Simulation summary

Formula  Space group  Case  Method  Remark  Result
Se-doped BP (F-43m, 6.25% of P sites substituted, 2.7×10²¹ cm⁻³)  -  neutral dopants in a periodic supercell, undoped r2SCAN lattice parameters, without SOC  LAK on r2SCAN geometries  the same calculation in HSE06 missed its lab check  computed E$_g$(doped) − E$_g$(undoped), taken between host-like band edges -0.025 eV
beta-gallia  C2/m  titanium on the gallium site complexed with beryllium on the gallium site, charge +1, spin 1/2, on the Ga site with 4 O at a mean 1.84 Å and the Ga site with 6 O at a mean 2.00 Å, about Cs symmetry, nucleus: Ga with 4 O at 1.83 to 1.88 Å, 3.35 Å from the atom with the most spin, mean of 2 alike  DD-PBE0 on HSE06 geometries  -  ⁶⁹Ga quadrupole coupling constant 20.8 MHz; integrated spin magnetization in the atom's Voronoi volume 0.000 electrons
step SiH$_3$N(CH$_3$)$_2$* → SiH$_2$N(CH$_3$)$_2$* + H* on EtCp-precovered NiSi(111) (Ni/Si termination, 1.9 EtCp nm⁻²)  -  slab cell with a surface area of 1.54 nm²  r2SCAN+rVV10//rev-vdW-DF2  the same calculation in rev-vdW-DF2 missed its lab check on clean surfaces' barriers; the saddle has no imaginary mode on a rigid slab; the saddle is mainly another motion than the bond's breaking  intrinsic activation energy of the surface step, from the adsorbed reactant 0.10 eV
Hf$_2$Si$_2$O$_5$N$_2$ glass  -  reaction Hf-O + NH3 → Hf-NH2 + H-O of one molecule with one Hf-O bond, lowest-lying among such bonds considered  PBE0-D3(BJ) on r2SCAN+rVV10 geometries  barely checked against measurements; a learned potential made the glass; probably about 0.2 eV too low, to judge by coupled cluster on molecules; the search is unsure in glasses with a metal; includes a lasting rearrangement of the glass  transition state energy E$_{TS}$ (referenced to the free gas and pristine glass) -0.31 eV
quartz-type germanium oxide  -  hafnium on the germanium site complexed with hafnium on the germanium site, charge +1, spin 1/2, about C1 symmetry, nucleus: Hf with 4 O at 1.91 to 2.09 Å, part of the defect, 2.09 Å from the atom with the most spin  DD-PBE0 on HSE06 geometries  a lower, rearranged state exists; the isotropic part lacks core polarization  isotropic hyperfine coupling constant of ¹⁷⁷Hf -26.4 MHz; axial part (A∥ − A$_{iso}$)/2 of the ¹⁷⁷Hf hyperfine tensor 3.88 MHz
tantalum metal  Im-3m  rhodium in an interstitial position  r2SCAN meta-GGA  not checked against measurements  solution energy of Rh relative to bulk Rh 2.60 eV
bare Ru(0001)  -  surface Ru atom (bonded to H and 9 Ru; level with the adsorbate-free surface's top heavy atom) beside intact adsorbed Mo(NtBu)2(NMe2)2, coverage 0.63 per nm²  PBEsol ΔSCF on r2SCAN+rVV10 geometries  its lab check passed, but had no case like this; partly dissociated, with a bond stretched by over 18%  binding energy of the Ru 3d5/2 photoemission line (zero at the Fermi level, calibrated using one measured line) 279.67 eV; Ru 3d5/2 core-level shift with respect to the substrate line -0.32 eV
LaAlO$_3$ glass  -  reaction Al-O + H2 → Al-H + H-O of one molecule with one Al-O bond, one typical bond, r(Al–O) = 1.78 Å, CN(attacked Al) = 4 O, CN(leaving O) = 2 Al + 1 La, θ at O = 114°, 122° relative to the bond  r2SCAN+rVV10  this method missed its lab check on reaction energies; a learned potential made the glass; other bonds change too; the search is unsure in glasses with a metal  energy of the product minus that of the free molecule plus the empty glass 1.64 eV
oxygen vacancy with an added hydrogen atom near the interface of SiO$_2$ deposited on the polar faces of GaN  -  interface 1, GaN (0001) (Ga face)/amorphous SiO$_2$, d = 5.8 Å into the SiO$_2$  HSE06 hybrid DFT  one site in one model; one charge is only metastable; this method missed its lab check  Fermi level position above the GaN VBM where the stable charge state changes between +1 and 0 3.55 eV
near-interfacial V_O defect with one H atom added, a-HfO$_2$ on a-InGaZnO$_4$  -  depth in a-InGaZnO$_4$ = 2.0 Å, relative to interface 2  TASK  one site in one model; a metastable level in HSE06; the passivant doesn't stay bonded at the defect; its depth differs with its charge; the same calculation in HSE06 missed its lab check  (+2/+1) charge transition level above the VBM of amorphous InGaZnO$_4$ 1.37 eV
HfZrO4  Pc  Ga on Hf's site next to Ga on Hf's site, polar orthorhombic phase, Hf and Zr in alternate (001) planes, charge -1, spin 1/2, about C1 symmetry, nucleus: Hf with 7 O at 2.04 to 2.31 Å, 3.6 Å from the atom with the most spin  HSE06 hybrid DFT  this charge is never the stable one; the isotropic part lacks core polarization  ¹⁷⁷Hf A-tensor eigenvalue of smallest magnitude -6.14 MHz; principal component of A(¹⁷⁷Hf) with the second-largest magnitude -7.87 MHz; principal component of A(¹⁷⁷Hf) with the largest absolute value -7.92 MHz
elemental silver  Fm-3m  potassium diffusion via vacancies, on the Ag sublattice, in a pair with one Ag vacancy  optB86b-vdW on r2SCAN geometries  not checked against measurements  activation energy for migration in three dimensions 0.67 eV; peak energy of the highest impurity–vacancy exchange step, measured from the most strongly bound impurity–vacancy pair 0.04 eV; solute–vacancy binding energy (positive = attractive) 0.41 eV
CH$_3$CH(CH$_3$)OH* → CH$_3$CH(CH$_2$)OH* + H* on Ir(111) precovered with 7.8 Cl/nm²  -  slab cell with a surface area of 1.03 nm²  rev-vdW-DF2  this method missed its lab check on clean surfaces' barriers; the layer rearranges into a higher form than its reference, and a lower one may exist; the search may have missed a lower arrangement of the layer  intrinsic activation energy of the surface step, from the adsorbed reactant 1.00 eV; E$_a$,app (from the gas-phase reactant) 0.50 eV; change in apparent activation energy relative to the clean surface, both measured from the gas phase 0.70 eV
B1 MgO in which 1 Mg atoms are replaced by Sc and 1 O atoms by N, in 16 formula units  -  lowest-energy configuration located, stress-free, space-group symmetry I4mm, a$_{pc}$ ≤ b$_{pc}$ ≤ c$_{pc}$, clamped single domain at 0 K  r2SCAN+rVV10 with PBEsol's Born charges and ε∞  not checked against measurements; r2SCAN+rVV10 misses the rise in permittivity seen in real (Be,Mg)O films  differential permittivity along c averaged over fields from −1 to +1 MV/cm 11.0; induced polarization along c at 1 MV/cm 0.88 μC/cm2; charged energy density for a c-axis field of 1 MV/cm 0.44 J/cm³
TiAlN$_2$  I4$_1$/amd  diffusion of interstitial phosphorus, resting configuration: P on an N site, N pushed out, highest-energy saddle for in-plane (001) diffusion, P bonded to 2 N and 1 Al, Al atoms shifted from lattice positions  r2SCAN meta-GGA  rough, from a coarse k-mesh  trace of the relaxation volume tensor 22.4 Å³
3R-molybdenum(IV) sulfide  -  beryllium on the molybdenum site, μ$_i$ = μ$_i$(pure element) for every species  rev-vdW-DF2 with HSE06 band edges  a lower state may be missing; not checked against measurements  E$_{form}$ (E$_F$ at midgap) 4.31 eV; most stable charge state with the Fermi level at midgap -1 e